DFT results

Q: What does r²SCAN ΔSCF on r²SCAN+rVV10 geometries give for a surface Ti atom (bonded to 5 O, and to N of the adsorbate; 0.7 Å below the adsorbate-free surface's top heavy atom) beside the adsorbed product of the step SiH3(NiPr2) → SiH3* + NiPr2* on clean rutile TiO2(110) (coverage 0.87 per nm²) (remark: its lab check passed, but had no case like this; the product may have lower forms; less sure for a transition metal in a compound)?
A: The XPS chemical shift of Ti 2p3/2 from the substrate component is -0.62 eV, the initial-state contribution to the Ti 2p3/2 core-level shift relative to the substrate peak is -0.63 eV and the ΔBE_final(Ti 2p3/2) vs. substrate peak is 0.01 eV.

Q: What does RPBE ΔSCF on r²SCAN+rVV10 geometries give for a surface Ti atom (bonded to 8 Si, and to Cl and W of the adsorbate; level with the adsorbate-free surface's top heavy atom; one of 2 alike) beside intact adsorbed WCl5 on bare C54-TiSi2(001) (coverage 0.64 per nm²) (remark: its lab check passed, but had no case like this; the thin slab distorts; the surface is metastable, as it has a lower form; at best metastable, as a reacted form is lower)?
A: The XPS chemical shift of Ti 2p3/2 from the substrate component is 0.61 eV.

Task: estimate the PBEsol ΔSCF on r²SCAN+rVV10 geometries result for a Ti atom (bonded to 4 Cl, and to O of the surface) of intact adsorbed TiCl4 on clean (-111)-oriented monoclinic ZrO2 surface (coverage 0.75 per nm²) (remark: not checked against measurements; less sure, as electrons probably drifted into a level that the hole pulls down; less sure for a transition metal in a compound).
Answer: Ti 2p3/2 binding energy shift relative to Ti bonded to 4 Cl in gas-phase TiCl4 -1.75 eV

Q: What does r²SCAN ΔSCF on r²SCAN+rVV10 geometries give for a surface Ti atom (bonded to 5 N, and to O of the adsorbate; 0.1 Å below the adsorbate-free surface's top heavy atom; one of 4 alike) beside the adsorbed product of the step W(CO)6 → W(CO)5* + CO* on bare TiN(100) (coverage 0.86 per nm²) (remark: its lab check passed, but had no case like this; the program warned about the relaxation's electronic state; the product may have lower forms)?
A: The XPS chemical shift of Ti 2p3/2 from the substrate component is 0.24 eV, the initial-state contribution to the Ti 2p3/2 core-level shift relative to the substrate peak is 0.33 eV and the ΔBE_final(Ti 2p3/2) vs. substrate peak is -0.09 eV.